DFT results

At the r2SCAN with HSE06 band edges level, the oxygen vacancy in orthorhombic PZT 40/60 (Pmm2) (site 2h at 0.5 0.1 0.89) (remark: further charges may be stable) shows a (2+/0) transition level above the valence band of 2.76 eV and a (2+/0) transition level below the conduction band of 0.60 eV.
At the r2SCAN with HSE06 band edges level, an iron dopant on a zirconium site in tetragonal strontium zirconate (remark: further charges may be stable; The perfect crystal gains by a distortion that a defect or a carrier set off in another calculation, so it is probably unstable at 0 K, and these numbers are for the undistorted form) shows a (2+/+) double donor level above the valence band of 0.86 eV, a (2+/+) double donor level below the conduction band of 4.36 eV, a (+/0) donor level above the valence band of 1.79 eV, a (+/0) donor level below the conduction band of 3.43 eV, a (0/-) acceptor level above the valence band of 1.95 eV and a (0/-) acceptor level below the conduction band of 3.27 eV.
According to DD-RSH-CAM, the copper vacancy in tetragonal CuHg2AlSe4 (I-4) has a (0/-) acceptor level above the valence band of 0.02 eV and a (0/-) acceptor level below the conduction band of 1.20 eV.
At the HSE level, Ta on Hf's site next to interstitial H in HfO2 (Pca21) shows a (2-/3-) triple acceptor level above the valence band of 5.24 eV and a (2-/3-) triple acceptor level below the conduction band of 0.85 eV.
At the r2SCAN with HSE06 band edges level, a strontium dopant on a silver site in tetragonal AgZn2GaSe4 (I-42m) shows a (+/0) donor level above the valence band of 1.82 eV and a (+/0) donor level below the conduction band of 0.02 eV.
According to DD-RSH-CAM, S on Hg's site in HgCd3S4 (P-43m) has a (+/0) donor level above the valence band of 0.96 eV, a (+/0) donor level below the conduction band of 1.15 eV, a (0/-) acceptor level above the valence band of 2.00 eV, a (0/-) acceptor level below the conduction band of 0.11 eV, a (-/2-) double acceptor level above the valence band of 2.08 eV and a (-/2-) double acceptor level below the conduction band of 0.03 eV.
According to r2SCAN with HSE06 band edges, Ba on Rb's site in Rb2Na3ReO6 (C2/m) (remark: further charges may be stable) has a (+/0) donor level above the valence band of 2.56 eV and a (+/0) donor level below the conduction band of 0.98 eV.
At the r2SCAN with HSE06 band edges level, a lanthanum dopant on a lithium site in ferroelectric lithium tantalate (R3c) (remark: further charges may be stable) shows a (2+/+) double donor level above the valence band of 4.82 eV and a (2+/+) double donor level below the conduction band of 0.56 eV.
At the DD-RSH-CAM level, interstitial F in WOF4 (I4) shows a (0/-) acceptor level above the valence band of 5.43 eV and a (0/-) acceptor level below the conduction band of 3.61 eV.
At the r2SCAN with HSE06 band edges level, a lithium-on-tantalum antisite defect in monoclinic LiTa3O8 (C2/c) (site 8f at 0.24 0.09 0.75) shows a (2-/4-) transition level above the valence band of 2.06 eV and a (2-/4-) transition level below the conduction band of 2.88 eV.
At the HSE level, a nitrogen dopant on an oxygen site in orthorhombic CaTi2O5 (Pbam) (site 4h at 0.16 0.07 0.5) (remark: further charges may be stable) shows a (3+/+) transition level above the valence band of 1.54 eV, a (3+/+) transition level below the conduction band of 2.76 eV, a (+/-) transition level above the valence band of 2.21 eV and a (+/-) transition level below the conduction band of 2.08 eV.
According to HSE, C on O's site in LaSb5O12 (R-3m) (site 18h at 0.12 0.88 0.13) has a (4+/2+) transition level above the valence band of 1.74 eV, a (4+/2+) transition level below the conduction band of 2.96 eV, a (2+/+) double donor level above the valence band of 2.33 eV, a (2+/+) double donor level below the conduction band of 2.37 eV, a (-/2-) double acceptor level above the valence band of 3.64 eV and a (-/2-) double acceptor level below the conduction band of 1.06 eV.